Ta_i in 2H-MoS2 was studied in r²SCAN+rVV10, where its d_NN(Ta–S) at q = +3 equals 2.45 Å and its d_NN(Ta–S) at q = +2 equals 2.47 Å.